Calculated properties

We ran LDA on hcp aluminium (No. 194) (uniaxially strained by +1.6% along [0001]) and found that its density of electronic states g(E) within roughly 0.2 eV on either side of the Fermi level is 0.408 states/eV per atom, its avg. Fermi velocity v$_F$ is 15.15 10⁵ m/s and its axial stress under uniaxial loading (tensile positive) is 0.926 GPa. When MnGaGe (Fmmm) is calculated with PBEsol+DMFT (remark: doubtful: the result may owe much to the strain of another method's geometry), the largest screened d-shell local moment in the paramagnetic phase is 2.366 μ_B and the largest instantaneous d-shell moment m$_{inst}$ is 2.871 μ_B. When AlGaAsSb (No. 26) (+1% biaxial strain parallel to (100)) is calculated with PBEsol+D3(BJ), the lowest ω$_{opt}$(Γ) (< 0 if imaginary) is 43.97 cm⁻¹. When Al$_2$Ga$_3$La (No. 164) is calculated with PBEsol, the density of electronic states g(E) within roughly 0.2 eV on either side of the Fermi level is 0.301 states/eV per atom, the G$_{Hill}$ is 40.10 GPa, the VRH-averaged elastic modulus E is 101.7 GPa, the C$_{11}$ is 128.7 GPa, the C$_{12}$ is 60.32 GPa and the C$_{13}$ is 40.06 GPa. We ran PBEsol on B1 gallium mononitride (uniaxially strained by +2% along [001]) and found that its ΔE vs. the undeformed cell is 2.514 meV/atom and its axial stress under uniaxial loading (tensile positive) is 4.578 GPa. We ran PET-OMAD-S (machine-learned potential) on Ga3AlN2P2 (Cmm2) and found that its Debye temperature from elastic constants is 498.9 K. We ran rSCAN on MnVSi$_2$ (No. 216) (remark: doubtful) and found that its atomic volume is 13 Å³ per atom. When cubic niobium-three-tin (uniaxially strained by +1.6% along [001]) is calculated with r²SCAN, the density of electronic states g(E) within roughly 0.2 eV on either side of the Fermi level is 1.208 states/eV per atom, the ΔE vs. the undeformed cell is -0.694 meV/atom and the axial stress under uniaxial loading (tensile positive) is 1.359 GPa. We ran r²SCAN on VSe (vanadium(II) selenide) (No. 194) (uniaxially strained by +2% along [0001]) (remark: not the ground state; without LO-TO splitting) and found that its highest-frequency Γ mode without LO–TO splitting is 245 cm⁻¹. When SnCdCuAgTe$_4$ (No. 82) is calculated with PBEsol, the lowest ω$_{opt}$(Γ) (< 0 if imaginary) is 33.36 cm⁻¹. We ran HSE06 on Co4Hf3Ga (Im-3m) and found that its magnetization M is 0.4 Bohr magnetons per atom. We ran MS1 on HfSi$_2$C$_3$ (No. 156) and found that its atomic volume is 12 Å³ per atom. When Y$_4$Se$_3$S$_3$ (No. 26) is calculated with PET-OMat-S (machine-learned potential), the G$_{Hill}$ is 32.43 GPa, the VRH-averaged elastic modulus E is 83.22 GPa, the Poisson's ratio (Voigt–Reuss–Hill average) is 0.283, the longitudinal wave velocity of the polycrystalline aggregate is 4.679 km/s, the isotropic aggregate V$_S$ is 2.574 km/s and the Debye temperature from elastic constants is 298.8 K. When delafossite silver aluminium oxide (No. 166) (under biaxial strain of +2.4% in the (10$\bar{1}$0) plane, other dimensions fixed) is calculated with r²SCAN, the static dielectric constant ε$_0$ is 10. We ran PET-OMat-S (machine-learned potential) on Ga$_2$B$_4$As$_3$Sb$_3$ (No. 156) and found that its atomic volume is 19 Å³ per atom. When InSc$_2$YN (No. 123) is calculated with LDA, the atomic volume is 18 Å³ per atom. When NbW$_3$C$_4$ (No. 187) is calculated with PET-OMat-S (machine-learned potential), the atomic volume is 11 Å³ per atom. When La$_2$CCl$_2$ (No. 164) is calculated with rVV10, the C$_{13}$ is 18.84 GPa, the C$_{33}$ is 38.10 GPa, the C$_{44}$ is 12.48 GPa and the Poisson's ratio (Voigt–Reuss–Hill average) is 0.284. When Pb$_2$SeTe (No. 166) is calculated with HISS+SOC, the atomic volume is 31 Å³ per atom. When BiNa$_4$K$_2$As (No. 25) is calculated with r²SCAN, the computed direct band gap is 0.288 eV. When Sc$_2$MgGeO$_6$ (No. 146) is calculated with vdW-DF-C09 (remark: doubtful), the hole effective mass (harmonic mean over directions) is 2.323 m_0. When AuCaO$_2$ (No. 12) is calculated with HSE06, the computed direct band gap is 2.667 eV. When YPd4Ag (F-43m) is calculated with MS2, the atomic volume is 17 Å³ per atom. When HfSr$_2$S$_4$ (No. 139) (lattice parameters set to Ba$_2$HfS$_4$ values) is calculated with HSE06, the computed direct band gap is 1.536 eV.